formula	symmetry	method	result
Na2HfSi2O7	P-1	r2SCAN with spin–orbit coupling	spin-orbit-induced spin splitting in the valence band 0.00 meV; spin-splitting parameter α of the valence band 0.00 eV Å; energy separation of the spin-split conduction bands 0.00 meV; SOC-induced spin-splitting parameter α (conduction band) 0.00 eV Å
In2ZrF6	P-3m1	r2SCAN shifted to the HSE06 gap	n$_{⊥c}$ (λ = 589 nm) 2.29; refractive index n$_c$ at 589 nm 1.69
C$_{12}$H$_{16}$F$_6$O$_6$	P2$_1$2$_1$2	r2SCAN+rVV10	electron effective mass 6.00 m_e
YPt$_2$Zn$_5$ intermetallic	Immm	DFT-r2SCAN	average Bader charge of Y 1.81 e; average Bader charge of Pt -1.41 e; average Bader charge of Zn 0.20 e
cesium calcium plutonium oxide Cs$_2$CaPuO$_6$	Fm-3m	DFT-r2SCAN	mean Bader atomic volume of cesium 29.2 Å³; mean Bader atomic volume of calcium 12.7 Å³; mean Bader atomic volume of plutonium 12.3 Å³; mean Bader atomic volume of oxygen 14.7 Å³
Cr1 O8 P2 V1	P1	r2SCAN+U	ratio of bulk modulus to shear modulus 2.54; longitudinal speed of sound 8.45 km/s; v$_t$ 4.29 km/s; average sound velocity 4.81 km/s; θ$_D$ 631 K; κ$_{min}$ 1.8 W m⁻¹ K⁻¹
titanium tantalum germanide Ti$_4$TaGe$_3$	I4/mcm	DFT-r2SCAN	ħω_p 2.57 eV; root mean square (RMS) electron velocity on the Fermi surface 2.47 ×10⁵ m/s; ρ$_{0λ}$ product 20.1 ×10⁻¹⁶ Ω m²; minimum plasma energy ħω_p 1.83 eV; max. plasma freq. 3.62 eV; electrical resistivity times electron mean free path (ρ·λ) for transport along the best axis 11.6 ×10⁻¹⁶ Ω m²
zirconium chloride ZrCl	P-3m1	r2SCAN+rVV10	number of 4d electrons per zirconium atom in filled states 2.9; Zr 4d-band center vs. E$_F$ (occupied states) -1.88 eV; number of 3p electrons per chlorine atom in filled states 5.3; Cl 3p-band center vs. E$_F$ (occupied states) -5.57 eV
rhodium palladium germanide RhPdGe$_2$	Pmc2$_1$	DFT-r2SCAN	worst-axis resistivity scaling figure of merit ρ$_0$ × λ 39.7 ×10⁻¹⁶ Ω m²
Zn4As2Se	Cmcm	DFT-r2SCAN	number of 4p electrons per selenium atom in filled states 5.1; DOS-weighted average of E − E$_{VBM}$ over occupied Se 4p states -3.33 eV
Ag3 I1 S3 Te1	R3m	DFT-HSE06	computed minimum direct band gap 1.93 eV; computed E$_{gap}$ with SO coupling 1.77 eV; computed minimum direct band gap with spin-orbit coupling 1.77 eV
Ge2 K1 O6 Tl1	C2/c	DFT-r2SCAN	EFG V$_{zz}$ (K) 1.97 ×10²¹ V/m²; η of the EFG at K 0.11; modulus of the potassium nuclear quadrupole coupling e²Qq/h 2.87 MHz; K NQR frequency ν$_{NQR}$ (highest line) 1.44 MHz; EFG V$_{zz}$ (Tl) -8.06 ×10²¹ V/m²; η of the EFG at Tl 0.96
As7 In8 Sb1	F-43m	r2SCAN+rVV10	bulk elastic modulus 58 GPa
LaPd2PtGe	I4mm	DFT-r2SCAN	modulus of the palladium nuclear quadrupole coupling e²Qq/h 55.5 MHz; Pd NQR frequency ν$_{NQR}$ (highest line) 16.4 MHz; EFG V$_{zz}$ (Ge) -5.83 ×10²¹ V/m²; η of the EFG at Ge 0.00; modulus of the germanium nuclear quadrupole coupling e²Qq/h 27.6 MHz; Ge NQR frequency ν$_{NQR}$ (highest line) 4.61 MHz
silver copper selenide AgCu$_8$Se$_6$	R-3	DFT-r2SCAN	atomic volume 19 Å3/atom
UCoAl intermetallic	P-62m	DFT-r2SCAN	ħω_p (intraband, unscreened) 2.60 eV; unscreened plasma energy (minimum over polarisation directions) 2.01 eV; energy of the lowest-lying plasmon 16.19 eV; solar absorptance at zero transmittance 41 %; VLT (10 nm film) 17 %; width of the hyperbolic frequency range 0.00 eV